Simulation summary

Q: What does HSE06 give for an adatom of Cl on the S face on free-standing monolayer WSSe (Janus 2H) (remark: such sites, shapes and spins missed their lab check)?
A: The height of chlorine above the surface atomic plane of the 2D layer (charge state 0) is 2.44 Å, the net atomic charge of Cl from Bader analysis, charge state 0 is -0.32 e, the net spin magnetic moment (q = -1) is 0.0 Bohr magnetons, the minimum Cl–S distance for defect charge -1 is 3.06 Å, the height of chlorine above the surface atomic plane of the 2D layer (charge state -1) is 2.46 Å and the net atomic charge of Cl from Bader analysis, charge state -1 is -0.73 e.